Calculated properties

W₃Se₂Te₄ in P3m1 | SCAN | mean electron mass 0.40 m_e
Cs4Ag2AsSb in Amm2 | DFT-PBEsol (remark: doubtful) | mean electron mass 0.43 m_e
MoBaO₄ in I4₁/a, at 16 GPa | DFT-HSE06 | mean electron mass 1.71 m_e
Mg2PbZn2Te5 in I-4m2, on the lattice of Mg2CdZn2Te5 | DFT-PBEsol (remark: doubtful) | mean electron mass 0.31 m_e
Na₂BeGeS₄ in I4̄ | DFT-PBEsol | mean electron mass 2.32 m_e
SnSeO₅ in C2/c, at 6 GPa | BEEF-vdW | mean electron mass 0.46 m_e
wolframite-type GaTaO4 in P2/c, +2% biaxial strain in the (010) plane | DFT-r2SCAN | mean electron mass 0.93 m_e
HgCd₂Mg₃Se₆ in P3m1 | BLYP | mean electron mass 0.09 m_e
FeSbSe in P21/c | DFT-r2SCAN (remark: doubtful) | mean electron mass 3.79 m_e
CO₂-III, at 1 GPa | HISS | mean electron mass 0.71 m_e
SbGaCl₆ in R3̄ | DFT-PBEsol | mean electron mass 0.96 m_e
Cs₂SiS₃ in C2/m, +1% uniaxial strain along [100] | EV93 | mean electron mass 1.54 m_e